Q: What does MACE-MPA-0+D3(BJ) (machine-learned potential) give for monoclinic Cd$_2$SSe (space group Cm, #8) (+1% equibiaxial strain in (100))?
A: The elastic strain energy is 0.855 meV/atom and the average in-plane normal stress (+ tensile, − compressive) is 0.507 GPa.

Task: estimate the PBEsol+U result for monoclinic TiZr$_2$HfO$_8$ (space group P2, #3) (under +2.25% shear between [010] and [001]).
Answer: elastic strain energy 0.946 meV/atom and shearing stress (τ) 0.994 GPa

Q: What does LDA give for orthorhombic InCuPI (space group I2$_1$2$_1$2$_1$, #24) (-1.5% equibiaxial strain in (100))?
A: The elastic strain energy is 1.969 meV/atom and the average in-plane normal stress (+ tensile, − compressive) is -0.833 GPa.

Q: What does PET-OMAD-S (machine-learned potential) give for orthorhombic PdPtTi$_2$Si$_2$ (space group Pmn2$_1$, #31) (under biaxial strain of +3% in the (100) plane, other dimensions fixed)?
A: The elastic strain energy is 29.57 meV/atom and the average in-plane normal stress (+ tensile, − compressive) is 10.26 GPa.

Q: What does GGA-PBE give for CaMg2As2 (space group P-3m1) (+0.8% biaxial strain in the (0001) plane)?
A: The elastic strain energy is 1.091 meV/atom and the average in-plane normal stress (+ tensile, − compressive) is 0.929 GPa.

Task: estimate the SevenNet-l3i5 (machine-learned potential) result for orthorhombic Sn$_2$Cu$_3$Ag$_3$ (space group Pmm2, #25) (under +4.5% shear between [010] and [001]).
Answer: elastic strain energy 1.474 meV/atom and shearing stress (τ) 0.626 GPa

Q: What does PBE+D3 give for rock-salt NaCl (+3% [111] uniaxial strain)?
A: The elastic strain energy is 1.968 meV/atom and the uniaxial tensile stress (negative in compression) is 0.991 GPa.

Task: estimate the PET-OMat-S (machine-learned potential) result for trigonal AlMoTiC (space group P$\bar{3}$m1, #164) (+3% equibiaxial strain in (0001)).
Answer: elastic strain energy 23.46 meV/atom and average in-plane normal stress (+ tensile, − compressive) 8.696 GPa

Q: What does GGA-PBE give for rhombohedral Ag$_7$CuO$_4$ (space group R$\bar{3}$m, #166) (-1% equibiaxial strain in (10$\bar{1}$0))?
A: The elastic strain energy is 0.164 meV/atom and the average in-plane normal stress (+ tensile, − compressive) is -0.128 GPa.

Q: What does GGA-PBE give for Sn3Ge5 (space group P3m1) (+1% biaxial strain in the (0001) plane, other dimensions held)?
A: The elastic strain energy is 2.085 meV/atom and the average in-plane normal stress (+ tensile, − compressive) is 1.140 GPa.

Q: What does GGA-PBE give for TiSiO4 (space group Cmmm) (-2.25% biaxial strain in the (010) plane)?
A: The elastic strain energy is 22.77 meV/atom and the average in-plane normal stress (+ tensile, − compressive) is -18.22 GPa.

Task: estimate the RPBE result for rock-salt AgCl (+3% equibiaxial strain in (110)).
Answer: elastic strain energy 4.427 meV/atom and average in-plane normal stress (+ tensile, − compressive) 0.885 GPa

Q: What does MACE-MPA-0 (machine-learned potential) give for alpha-Ga$_2$O$_3$ (space group R$\bar{3}$c, #167) (+2.4% [0001] uniaxial strain)?
A: The elastic strain energy is 4.415 meV/atom and the uniaxial tensile stress (negative in compression) is 5.960 GPa.

Q: What does r²SCAN give for orthorhombic Mg$_3$PAs (space group Pmm2, #25) (under biaxial strain of +3% in the (001) plane, other dimensions fixed)?
A: The elastic strain energy is 16.35 meV/atom and the average in-plane normal stress (+ tensile, − compressive) is 3.649 GPa.

Q: What does MACE-MPA-0 (machine-learned potential) give for tetragonal BaO2 (space group I4/mmm) (+1.6% biaxial strain in the (100) plane, other dimensions held)?
A: The elastic strain energy is 5.172 meV/atom and the average in-plane normal stress (+ tensile, − compressive) is 2.853 GPa.

Q: What does GGA-PBE give for monoclinic Y$_2$La$_4$O$_9$ (space group C2/m, #12) (+3% equibiaxial strain in (001))?
A: The elastic strain energy is 6.067 meV/atom and the average in-plane normal stress (+ tensile, − compressive) is 2.014 GPa.